Simulation summary

* intermetallic Ca$_{2}$Zn$_{4}$AlGa$_{3}$ (C222, orthorhombic): optB86b-vdW DOS near E$_{F}$ (about ±0.2 eV) 0.328 states/eV per atom
* rubidium tungsten bromide (Rb₂WBr₆) (Fm3̄m, #225): r2SCAN DOS near E$_{F}$ (about ±0.2 eV) 1.229 states/eV per atom
* intermetallic FeCo$_{8}$ (I4/mmm, tetragonal), -2% uniaxial strain parallel to [110]: HSE06 DOS near E$_{F}$ (about ±0.2 eV) 0.278 states/eV per atom, spin polarization around the Fermi energy -32.01 %, maximum local spin moment 3.259 μB
* NaCl-type hafnium carbide: PBEsol DOS near E$_{F}$ (about ±0.2 eV) 0.142 states/eV per atom, VRH shear modulus G 194.5 GPa, Young's modulus (Voigt–Reuss–Hill average) 465.0 GPa, second-order elastic constant C$_{11}$ 553.6 GPa, second-order elastic constant C$_{12}$ 104.9 GPa, second-order elastic constant C$_{44}$ 176.8 GPa [measured: shear modulus = 193 GPa (300 K), Young's modulus = 464 GPa, C11 = 500 GPa (B1 NaCl, 298 K), C12 = 114 GPa (B1 NaCl, 298 K), C44 = 180 GPa (B1 NaCl, 298 K)]
* sodium zinc antimonide (NaZnSb) (P4/nmm, tetragonal): PBEsol DOS near E$_{F}$ (about ±0.2 eV) 0.119 states/eV per atom
* Ni2AgSn (Ama2), at 4 GPa: TM DOS near E$_{F}$ (about ±0.2 eV) 0.617 states/eV per atom
* TaTi$_{2}$Se$_{4}$Te$_{2}$ (P3m1, trigonal), ε$_{biax}$ = -1% in the (0001) plane: rMS-RPBEl (remark: doubtful: the average over energy may be far from the value at the Fermi level itself, and can even change the other way) DOS near E$_{F}$ (about ±0.2 eV) 0.709 states/eV per atom
* intermetallic VRh (P4/mmm, tetragonal), +1.12% shear deformation between [110] and [001]: HSE06 DOS near E$_{F}$ (about ±0.2 eV) 0.774 states/eV per atom, mean Fermi velocity ⟨v$_{F}$⟩ 5.991 10⁵ m/s, E(ε) − E(0) 0.732 meV/atom, shear stress 1.463 GPa
* yttrium iron iridium silicide YFeIrSi$_{2}$ (I$\bar{4}$m2, tetragonal), ε$_{biax}$ = +2% in the (001) plane: optB86b-vdW DOS near E$_{F}$ (about ±0.2 eV) 0.412 states/eV per atom
* Sb2InSn (P4/mmm), -3% biaxial strain in the (001) plane, other dimensions held: r2SCAN+D3(BJ) (remark: doubtful: the k-mesh, or the interpolation on it, may be too coarse) DOS near E$_{F}$ (about ±0.2 eV) 0.426 states/eV per atom, mean Fermi velocity ⟨v$_{F}$⟩ 9.949 10⁵ m/s
* B11 TiAu (P4/nmm, tetragonal), ε$_{biax}$ = -2% in the (001) plane: rSCAN DOS near E$_{F}$ (about ±0.2 eV) 0.467 states/eV per atom, mean Fermi velocity ⟨v$_{F}$⟩ 4.458 10⁵ m/s, mean biaxial stress (tension positive) -2.817 GPa
* intermetallic Mo$_{3}$Pt$_{2}$ (P6$_{3}$/mmc, hexagonal): PBEsol DOS near E$_{F}$ (about ±0.2 eV) 1.294 states/eV per atom
* intermetallic Ta$_{2}$Ni (I4/mmm, tetragonal): revTPSS DOS near E$_{F}$ (about ±0.2 eV) 0.962 states/eV per atom, mean Fermi velocity ⟨v$_{F}$⟩ 3.821 10⁵ m/s
* In$_{2}$Sb$_{2}$Se$_{3}$Te$_{3}$ (P2/m, monoclinic), in the unit cell of Bi$_{2}$Sb$_{2}$Se$_{3}$Te$_{3}$: HSE06+D3(BJ) DOS near E$_{F}$ (about ±0.2 eV) 0.253 states/eV per atom
* intermetallic Ca$_{2}$Cu$_{3}$Ga (R$\bar{3}$m, rhombohedral): BEEF-vdW DOS near E$_{F}$ (about ±0.2 eV) 0.545 states/eV per atom
* Cu (Im-3m), at 2 GPa: MS2 DOS near E$_{F}$ (about ±0.2 eV) 0.304 states/eV per atom, mean Fermi velocity ⟨v$_{F}$⟩ 10.94 10⁵ m/s